DFT results

With PET-MAD-S 1.6 (machine-learned potential), we obtain for Hg substituting for Zn in MgPd9Zn2 (P4/mmm) (1 in 8) a substitution energy E_sub of 0.97 eV.
Calculations on a manganese dopant on an antimony site (Mn_Sb) (3-fold site) in monoclinic Sb2AsS2 (C2/m, #12) (1 in 12) with rVV10 yield a substitution energy E_sub of 0.87 eV.